First-principles data

Q: What does r2SCAN+rVV10 give for the ligand transfer Cl* + BBr3 → Br* + BClBr2, which hands Br to a top Hf atom (originally bonded to 4 O and 3 Cl) on surface-chlorinated monoclinic HfO2(-111) (Cl coverage: 9.2 atoms/nm²) (1.31 nm² cell) (remark: this method missed its lab check on barriers; a lower path may exist; includes the strain of a crowded layer)?
A: The activation energy from the adsorbed state is 1.58 eV, the transition state energy with respect to the separated reactants is 1.20 eV and the highest overall barrier between any state and a later state, with the desorption step counted is 1.58 eV.

Task: estimate the DFT (LDA) result for Pb-doped, O-deficient anatase TiO2 (2 Pb_Ti + 2 V_O in 8 f.u.) (lowest arrangement found, stress-free, space group P-1, the ideal anatase cell's axes a ≤ b, single domain at 0 K and fixed strain) (remark: the same calculation in r2SCAN+rVV10 missed its lab check; the anatase cell is probably only metastable).
Answer: dielectric constant along c between fields of ±1 MV/cm 21.2, field-induced polarization at 1 MV/cm along the c axis 1.79 μC cm⁻² and energy storage density at 1 MV/cm along c 0.90 J/cm³

Q: What does r2SCAN-D4//ωB97X-D3(BJ) give for the gas-phase dissociative ionization e⁻ + Cu(acac)(CNMe) → Cu(acac) + CNMe⁺ + 2 e⁻ (CNMe: methyl isocyanide, acac: acetylacetonato) (remark: not checked against measurements)?
A: The thermochemical threshold at 0 K is 13.26 eV.

Q: What does harmonic transition-state theory on r2SCAN+rVV10//rev-vdW-DF2 give for the formation of Ti(N(CH3)2)2Cl* and Al(CH3)2Cl* from Ti(N(CH3)2)2Cl2* and Al(CH3)2* on the Al termination of Al3Ti(110) (remark: the same calculation in rev-vdW-DF2 missed its lab check on barriers; may include the slab's own magnetism; further bonds break past the saddle)?
A: The log10 of the forward rate constant in site⁻¹ s⁻¹ at 200 °C and unit coverages is 5.9, the log10 of the forward rate constant in site⁻¹ s⁻¹ at 300 °C and unit coverages is 7.1 and the log10 of the forward rate constant in site⁻¹ s⁻¹ at 400 °C and unit coverages is 7.8.

Q: What does r2SCAN+rVV10 give for wurtzite Zn0.67Mg0.33O with S on 2.08% of the anion sites (stress-free, one quasi-random Zn32Mg16O47S cell)?
A: The average Born dynamical charge of S transverse to the c axis is -1.43 e and the mean Z*33 of S (3 ∥ c) is -1.57 e.

Q: What does ωB97M-V//r2SCAN+rVV10 with a CCSD(T) cluster correction give for the etch step (*O)2SiF2 + H2O(g) → (*O)SiF2(OH) + *OH (H2O breaking the Si-O back bond; once the site has reacted with 1 HF) on amorphous SiO2 with 4.1 OH per nm² (at a site where one Si atom starts bonded to F at 1.57, F at 1.58, O at 1.59, O at 1.61 Å, 1.45 nm² cell) (remark: not checked against measurements; one patch of a glass that a learned potential made; one site of one small amorphous model; the surface is metastable, as it has a lower form)?
A: The adsorption energy of the reactant in the initial state, negative when bound is -0.67 eV and the ΔE_rxn (separated reactants → product) is -0.09 eV.

Task: estimate the ωB97M-V/C-PCM//B3LYP-D4 result for the reaction of HF(aq) with the low-k SiOCH model cluster Si(OSiH3)2(OH)-CH3 that cleaves the Si–C bond (3 further explicit waters, etchant at 1 mol/L, associative path) (remark: this method missed its lab check; the change with temperature is unreliable).
Answer: lg(k/s⁻¹) per bond from Eyring theory at 80 °C and c(etchant) = 1 mol/L -14.9

Q: What does ωB97M-V//ωB97X-D3(BJ) give for gas-phase NH2 elimination from Sb(NH2)2⁻ yielding Sb(NH2)⁻ (remark: not checked against measurements)?
A: The D(0 K) is 2.57 eV.

Q: What does r2SCAN ΔSCF on r2SCAN+rVV10 geometries give for a Si atom (in ClSi; bonded to Cl, and to 4 W of the surface) of reacted Si2Cl6 (split into ClSi (on W), Cl2Si (on W) and 3 × Cl (on W)) on bare W(110) (coverage 0.88 per nm²) (remark: not checked against measurements; other products may be lower)?
A: The ΔBE(Si 2p3/2) vs. Si bonded to 3 Cl and Si in Si2Cl6(g) after adding Φ of the adsorbate-free surface is -4.76 eV, the ΔBE_initial(Si 2p3/2) vs Si bonded to 3 Cl and Si in gas-phase Si2Cl6 (adsorbate-free surface WF added) is -1.74 eV and the Si 2p3/2 binding-energy shift due to final-state screening (relative to Si with bonds to 3 Cl and Si in Si2Cl6 vapour, after adding the adsorbate-free surface's work function) is -3.02 eV.

Task: estimate the DFT-r2SCAN result for C2/m β-Ga2O3 with 8.33% Mo-for-Ga substitution (3.2×10²¹ dopants per cm³) (periodic array of neutral dopants, site beside 6 O, at the undoped r2SCAN lattice, no spin-orbit coupling) (remark: not checked against measurements).
Answer: Mo contribution to the conduction band minimum 3.0 % and spin splitting at the bottom of the conduction band (E_minority − E_majority) 0.036 eV

Q: What does ωB97M-V//PBE0-D3(BJ) give for the gas-phase reaction SiH(CH3)3 → Si(CH3)2 + CH4 (remark: not checked against measurements)?
A: The reaction enthalpy ΔrH at T = 298 K is 217.6 kJ/mol.

Q: What does DFT-r2SCAN give for substitutional molybdenum on an tantalum site in a-Cu50Ta50 (mean over sites) (remark: not checked against measurements; a learned potential made the glass; some hops don't start from their lowest state; only 2 sites gave a value; sites were chosen for an easy hop of the host's atom)?
A: The binding energy of the solute–V_Ta pair at neighbouring sites (positive = bound) is -0.37 eV and the migration energy for exchange with a neighbouring Ta vacancy is 0.65 eV.

Q: What does LAK on r2SCAN geometries give for an O atom (bonded to 1 In and 2 Ga at 1.81 to 2.12 Å) in amorphous 1:4:1 indium-gallium-zinc oxide (defect-free, quenched sample 2) (remark: such values missed their lab check; a learned potential made the glass)?
A: The C_Q(¹⁷O) is 4.90 MHz.

Task: estimate the scalar-relativistic r2SCAN result for an isolated pair of neutral Al and Tl atoms (lowest electronic state found, head-on collision, by centre-of-mass energy) (remark: not checked against measurements).
Answer: r_min at 300 eV 0.821 Å, r_min at 1000 eV 0.575 Å and r_min at 3000 eV 0.3997 Å

Task: estimate the ωB97M-V//ωB97X-D3(BJ) result for the gas-phase dissociation ZnCpCl → ZnCl + Cp (remark: not checked against measurements).
Answer: bond dissociation energy (BDE) at 0 K 2.92 eV

Task: estimate the r2SCAN on HSE06 geometries result for a Co_Ga center in IGZO (InGaZnO4) [P2/m, #10] (Ga and Zn ordered in rows, charge 0, spin 2, about Cs symmetry, nucleus: In with 6 O at 2.16 to 2.24 Å, 3.66 Å from the atom with the most spin) (remark: the isotropic part lacks core polarization).
Answer: indium-115 isotropic HFC constant -3.98 MHz and b(¹¹⁵In) (A∥ = a + 2b) 0.40 MHz